With rSCAN, we obtain for the (110) face of cubic gallium phosphide (5.8 Å slab) (remark: doubtful: it includes the strain energy of another functional's geometry) a surface energy γ of 1.0 J m⁻². As measured, it has a surface energy of 1.9 J/m² (zinc-blende, (110) face).

Calculations on a 2D slab of CdH₂O₂ (space group #164) (2-layer stack) with rev-vdW-DF2 yield an IP of 4.5 eV.

With PET-MAD-S 1.6 (machine-learned potential), we obtain for neutral Cd on the Mg site in ordered Mg₀.₅Cd₀.₂₅Zn₀.₂₅O (space group #123) (vs. pure elements, 32 atoms/cell) a formation enthalpy of 3.2 eV.

Calculations on the (110) face of thallium lead iodide (space group #63) (17.5 Å slab) with PBEsol yield an IP of 5.9 eV.

With PBE, we obtain for Co substituting for Pt in HfPtSi (space group F-43m) (12.5% Co) a lattice parameter along the a axis of 6.070 Å, a ⟨d⟩ from the doped site to its 8 NNs of 2.528 Å and an atomic volume change ΔΩ/Ω0 of -1.692 %.

With PBEsol, we obtain for the (112̄0) face of WC-type molybdenum phosphide (9.7 Å slab) a work function of 4.6 eV.

Calculations on Zn6Se3TeS2 (space group P2) with PBEsol yield a formation energy per atom of -0.5 eV/atom.

Calculations on a neutral P self-interstitial in ordered GaP₀.₇₅As₀.₂₅ (space group #38) (cell size N_atoms = 32) with r²SCAN+D3(BJ) yield a theoretical HOMO-LUMO energy gap ΔEHL of 0.000 eV.

Calculations on substitutional O on the C site in Zr₂CN (space group #123) (substituted fraction x = 1/8) with r2SCAN yield a lattice parameter along the a axis of 3.284 Å, a cell length c of 4.641 Å, a ⟨d⟩ from the doped site to its 6 NNs of 2.397 Å and an atomic volume change ΔΩ/Ω0 of -0.323 %.

With LDA, we obtain for intermetallic PtIr₂Au₃ (space group #99) a theoretical band gap of 0.0 eV.

With HSE06, we obtain for the (110) face of magnesium lead tin sulfide (MgPb₄SnS₆) (space group #10) (7.2 Å slab) an IP of 5.5 eV.

Calculations on the (001) face of stannous fluoride (space group #92) (8.5 Å slab) with PBE yield a theoretical direct gap Eg,dir of 4.384 eV.